Calculated properties

| compound | system | method | remark | quadrupole coupling C_Q of ²H [MHz] | field-gradient asymmetry η |
|---|---|---|---|---|---|
| reduced-density amorphous InGaZnO4 (ρ = 5.24 g cm⁻³) | H atom (neighbours Ga at 1.55 Å (which has 3 O); nearest O at 2.72 and 2.72 Å) at an O vacancy holding one H (charge -1; as H on metal; the missing O was bonded to 2 Ga and 1 Zn; nearest metals Ga at 2.0 Å, Ga at 2.2 Å, In at 2.6 Å, Zn at 2.6 Å and Ga at 3.3 Å) | HSE06 on r2SCAN geometries | such values missed their lab check, which had only other elements; a learned potential made the glass; it may ionize in a larger cell; metals trap two of the electrons, and in HSE06 such forms are almost never as stable as charge +1 | 0.081 | 0.03 |